* Ag(001)/orthorhombic perovskite-structured SrHfO$_{3}$(001) interface: r²SCAN+rVV10 with HSE06 band edges electron barrier height 2.39 eV
* interface between Zr$_{3}$Cu$_{4}$Si$_{2}$ and Si(110): r²SCAN with HSE06 band edges (remark: this method failed its lab check) electron barrier height 0.21 eV, hole barrier height 0.91 eV
* GaN channel with an a-Hf$_{0.5}$Pr$_{0.5}$O$_{1.27}$N$_{0.32}$ dielectric: r²SCAN with hybrid band edges (remark: a learned potential made the glass; this method failed a lab check: barrier for electrons; 4f levels left out) conduction band offset of Hf$_{0.5}$Pr$_{0.5}$O$_{1.27}$N$_{0.32}$ with respect to GaN 1.495 eV
* film of orthorhombic Mo$_{2}$C(101) on rhombohedral RbTmO$_{2}$(0001): r²SCAN+rVV10 with HSE06 band edges (remark: this method failed a lab check: a barrier's change between two metals on one substrate; 4f levels left out) electron barrier height 4.37 eV, hole barrier height 0.75 eV
* C49-TiSi2 on Si(110), with segregated Sr: r²SCAN with HSE06 band edges (remark: this method failed its lab check) electron barrier height 0.57 eV, hole barrier height 0.55 eV
* film of hexagonal Dy(0001) on cubic GaSb(110): r²SCAN+rVV10 with HSE06 band edges (remark: this method failed a lab check: a barrier's change between two metals on one substrate; 4f levels left out) electron barrier height 0.31 eV, hole barrier height 0.30 eV
* Pm-3m Cu3Au(111) on P63/mmc MoSe2(0001): r²SCAN+rVV10 with HSE06 band edges (remark: this method failed a lab check: a barrier's change between two metals on one substrate) electron barrier height 0.46 eV, hole barrier height 0.95 eV
* CuZn(110)/X2 oxyorthosilicate-structured Y$_{2}$SiO$_{5}$(001) interface: r²SCAN+rVV10 with HSE06 band edges electron barrier height 2.84 eV
* ZrMo2 on GaP(001): r²SCAN with HSE06 band edges (remark: this method failed its lab check) electron barrier height 0.93 eV, hole barrier height 1.30 eV
* interface between Nb$_{3}$In and H-terminated diamond(001): r²SCAN with HSE06 band edges (remark: this method failed its lab check) electron barrier height 4.89 eV, hole barrier height 0.41 eV
* 4H-SiC channel with an a-Al$_{0.7}$B$_{0.3}$O$_{1.5}$ dielectric: r²SCAN with hybrid band edges (remark: a learned potential made the glass; this method failed a lab check: barrier for electrons) conduction band offset of Al$_{0.7}$B$_{0.3}$O$_{1.5}$ with respect to 4H-SiC 1.66 eV
* Co substituting for Ni at the NiGe(101)/Ge(111) interface, 1.79 x 10^14 cm^-2: r2SCAN (remark: an idealized interface; this method failed its lab check) Schottky barrier height for electrons 0.26 eV, φ$_{B}$,p 0.10 eV
* film of cubic RuAl(100) on cubic CaS(100): r²SCAN+rVV10 with HSE06 band edges (remark: this method failed a lab check: a barrier's change between two metals on one substrate) electron barrier height 0.61 eV, hole barrier height 2.78 eV
* Mg(0001)/HfO$_{2}$($\bar{1}$11) (baddeleyite type) interface: r²SCAN+rVV10 with HSE06 band edges electron barrier height 1.35 eV
* interface between ZrIr$_{3}$ and AlGaN$_{2}$(000$\bar{1}$): r²SCAN with HSE06 band edges (remark: this method failed its lab check) electron barrier height 2.30 eV, hole barrier height 1.89 eV
* HfRh on c-BN(001): r²SCAN with HSE06 band edges (remark: this method failed its lab check) electron barrier height 3.03 eV, hole barrier height 2.75 eV